First-principles data

| Formula | Symmetry | System | Functional | Remark | Result |
|---|---|---|---|---|---|
| MoN | Pnma, No. 62 | Rh impurity, element-rich limits at μi = μi(pure element) or where a vacancy formation energy reaches zero, other compounds neglected | optB86b-vdW on r2SCAN geometries | the same calculation in r2SCAN missed its lab check; the perfect host can distort, which makes this less sure; this route is in doubt | activation energy for Mo-vacancy-mediated diffusion at equilibrium under Mo-rich conditions, referenced to the most stable site 3.64 eV; Q (V_Mo mechanism, equilibrium, N-rich, from the most stable site) 2.57 eV |
| Mo3Si | Pm-3n, No. 223 | Au impurity, element-rich limits at μi = μi(pure element) or where a vacancy formation energy reaches zero, other compounds neglected | optB86b-vdW on r2SCAN geometries | the same calculation in r2SCAN missed its lab check; this route is in doubt | activation energy for Mo-vacancy-mediated diffusion at equilibrium under Mo-rich conditions, referenced to the most stable site 5.78 eV; Q (V_Mo mechanism, equilibrium, Si-rich, from the most stable site) 3.74 eV |
| AlMo3 | Pm-3n, No. 223 | Cu impurity, element-rich limits at μi = μi(pure element) or where a vacancy formation energy reaches zero, other compounds neglected | optB86b-vdW on r2SCAN geometries | the same calculation in r2SCAN missed its lab check; this route is in doubt | activation energy for Mo-vacancy-mediated diffusion at equilibrium under Mo-rich conditions, referenced to the most stable site 6.82 eV; Q (V_Mo mechanism, equilibrium, Al-rich, from the most stable site) 5.31 eV |
| CMo2 | Pbcn, No. 60 | Zr impurity, element-rich limits at μi = μi(pure element) or where a vacancy formation energy reaches zero, other compounds neglected | RPBE on r2SCAN geometries | the same calculation in r2SCAN missed its lab check | activation energy for Mo-vacancy-mediated diffusion at equilibrium under Mo-rich conditions, referenced to the most stable site 5.00 eV; Q (V_Mo mechanism, equilibrium, C-rich, from the most stable site) 4.73 eV |